DFT results

Ca2TiNbO6 (P4/mmm) was studied in r2SCAN meta-GGA (remark: doubtful: it includes the strain energy of another functional's geometry), where its enthalpy of formation equals -3.24 eV/atom.

LiAuGa2 (Fm-3m) was studied in DFT-LDA, where its enthalpy of formation equals -0.35 eV/atom.

Within DFT-LDA, ZrCaO₂Se (P4/mmm, No. 123) is found to have an enthalpy of formation of -2.72 eV/atom.

Sn3PtSe8 (C2/m) was studied in DFT-LDA, where its enthalpy of formation equals -0.37 eV/atom.

MoTaSe₃Te (P3m1, No. 156) was studied in DFT (PBE) (remark: doubtful: it includes the strain energy of another functional's geometry), where its enthalpy of formation equals -0.57 eV/atom.

Within DFT (PBE), CdPbSeTe (R3m, No. 160) (remark: doubtful: it includes the strain energy of another functional's geometry) is found to have an enthalpy of formation of -0.40 eV/atom.

Within MACE-MPA-0 (machine-learned potential), cubic PbTiO3 (Pm-3m) (started as Pmmm) is found to have an enthalpy of formation of -2.43 eV/atom. Experiment gives PbTiO3 (macedonite, P4mm) a formation enthalpy of -1198.7 kJ/mol, or -2.4847 eV/atom (298.15 K).

Within DFT (PBEsol), AlLi₃ (I4/mmm, No. 139) is found to have an enthalpy of formation of -0.07 eV/atom.

HgCuPb₂O₄ (P4/mmm, No. 123) was studied in MACE-MPA-0 (machine-learned potential), where its enthalpy of formation equals -0.85 eV/atom.

Zr₂Sr₃S₄Te₃ (I4mm, No. 107) was studied in MACE-MPA-0 (machine-learned potential), where its enthalpy of formation equals -1.42 eV/atom.

Within PET-OMAD-S (machine-learned potential), MoSnTe₄ (P2/m, No. 10) is found to have an enthalpy of formation of -0.08 eV/atom.

AlGa₃B₂N₆ (Amm2, No. 38) was studied in r2SCAN+rVV10 (remark: doubtful: it includes the strain energy of another functional's geometry), where its enthalpy of formation equals -0.57 eV/atom.

Ga2Al3BN6 (Cm) was studied in DFT (PBE), where its enthalpy of formation equals -0.86 eV/atom.

Within DFT (PBE), rock-salt ZrC (Fm-3m) is found to have an enthalpy of formation of -0.94 eV/atom. As measured, it has a formation enthalpy of -181.7 kJ/mol, or -0.9416 eV/atom (B1, 298 K).

Within r2SCAN meta-GGA, Hf3ZrO8 (Pmmm) (remark: doubtful: it includes the strain energy of another functional's geometry) is found to have an enthalpy of formation of -3.82 eV/atom.

Within SCAN, Ti₃TaSi₈ (Pmm2, No. 25) (remark: doubtful: it includes the strain energy of another functional's geometry) is found to have an enthalpy of formation of -0.45 eV/atom.